Calculated properties

formula & case & method & remark & E$_{vac}$ − E$_{VBM}$ [eV] \\
\hline
Bi$_{2}$Te$_{3}$ & 2D slab & HSEsol & - & 5.82 \\
MoS$_{2}$ & 2D slab, 180°-twisted bilayer, S-on-S stacking & DFT-LDA & - & 5.90 \\
ordered In$_{0.5}$Ga$_{0.5}$S & 2D slab, bilayer, 180° twist, S above a hollow site & r²SCAN+D3(BJ) & doubtful & 5.87 \\
InS & sheet & hybrid DFT (HSE06) & - & 6.95 \\
Bi$_{2}$S$_{3}$ & 2D slab, bilayer, 0° twist, S atop Bi & HSE06@PBE & - & 6.57 \\
BiSbSeTe$_{2}$ & 2D slab, bilayer, 180° twist, Te on top of Bi & HSE06@PBE & doubtful & 5.56 \\
ordered In$_{0.5}$Ga$_{0.5}$S$_{0.5}$Te$_{0.5}$ & 2D slab, bilayer, 180° twist, S on top of Ga & DFT-LDA & doubtful & 5.02 \\
PbSe & 2D slab, bilayer, 180° twist, Pb above a hollow site & DFT-LDA & doubtful & 6.14 \\
WSTe & 2D slab, bilayer, 180° twist, S above a hollow site & r²SCAN+rVV10 & doubtful & 3.27 \\
InSe & 2D slab, 180°-twisted bilayer, Se-on-Se stacking & PBEsol+D3(BJ) & - & 5.58 \\
Sb$_{2}$SeTe$_{2}$ & 2D slab, double layer, no relative rotation, selenium above deeper-lying tellurium & HSE06@PBE & doubtful & 4.50 \\
SiSSe & 2D slab, parallel bilayer, Se-on-Se stacking & PBE+D3(BJ) & doubtful & 5.87 \\
MoSSe & sheet, two layers, parallel, S over a hollow & PBE+D3(BJ) & doubtful & 4.40 \\
Bi$_{2}$SeTe$_{2}$ & 2D slab, parallel bilayer, Te-on-Te stacking & DFT-LDA & doubtful & 5.70 \\
MoSeTe & sheet & revTPSS & doubtful & 4.81 \\
Al2TeSe & sheet, two layers, parallel, Se over Al & PBE+D3(BJ) & doubtful & 5.08 \\
PtSe$_{2}$ & 2D slab & WC & - & 5.68 \\
BiSbSe$_{2}$Te & 2D slab & rVV10 & - & 5.81 \\
SnZnTe2 & sheet, two layers, turned 180°, Te over a hollow & PBEsol+D3 & doubtful & 5.66 \\
WSeTe & 2D slab, bilayer, 0° twist, Te atop Se & PW91 & doubtful & 5.24 \\
Ga2SeS & sheet, two layers, parallel, Se over S & optB88-vdW & doubtful & 6.30 \\
InTe & 2D slab & hybrid DFT (HSE06) & - & 5.88 \\
CdCl$_{2}$ & 2D slab & r²SCAN+rVV10 & - & 8.37 \\
WS$_{2}$ & 2D slab, parallel bilayer, S-on-S stacking & DFT (PBE) & - & 5.35 \\